First-principles data

According to PBEsol, the A step (close-packed, with a square microfacet) on the Ti-ended (111) surface of TiN (Fm-3m) (unreconstructed, one layer high, from the vicinal (112) surface with terraces 6.9 Å wide, lowest-energy edge termination in PBEsol at midway chemical potentials, whose least coordinated atom is N with 3 neighbours, with 1.3 more N atoms per period than the crystal and its terraces would have, for the N atom with 3 neighbours within 2.53 Å) has an outward displacement from the bulk position normal to the vicinal surface of -0.17 angstrom and an average relative bond-length change Δd/d_bulk of -9.0 %.
At the r²SCAN level, a P dopant on a Si site next to a vacant Si site in hafnon (hafnium silicate) (charge 0, C1 symmetry, local vibrational mode: the 2nd highest of 2) (remark: may lie within the host's longitudinal optical band) shows a modal KE fraction (O neighbor, 1.32 Å from defect O) of 0.03 and an inclination to the c axis of the motion of the phosphorus atom in the defect of 8 degrees.
At the r²SCAN level, Al on N's site in wurtzite AlN (P63mc) (net spin 2 μB at charge 0 and 1 μB at charge -1) shows a generalized coordinate change ΔQ, charge states 0/-1 of 1.55 amu^½ Å and a ΔR_max between charge states 0 and -1 of 0.12 angstrom.
According to PBEsol on rescaled r2SCAN geometries, a self-supporting film (orientation (110), thickness 1.27 nm) of Al₃Zr (zirconium trialuminide) (I4/mmm) (D0₂₃-type film of 9 atomic planes, Al termination on both sides, T = 300 K, I ∥ [11̄1̄]) (remark: not checked against measurements) has a ballistic-limit G/W (chemical potential shift Δμ = -0.2 eV) of 5.13 G₀/nm, a ballistic-limit G/W (chemical potential shift Δμ = -0.1 eV) of 5.15 G₀/nm, a ballistic-limit G/W (chemical potential shift Δμ = +0.1 eV) of 4.99 G₀/nm and a ballistic-limit G/W (chemical potential shift Δμ = +0.2 eV) of 5.18 G₀/nm.